calcium vanadium oxide (CaV2O6) (space group C2/m, #12) by DFT-r2SCAN -> atomic volume 14.2 Å³ per atom
UTaC2 (space group R-3m) by DFT-r2SCAN -> atomic volume 12.9 Å³ per atom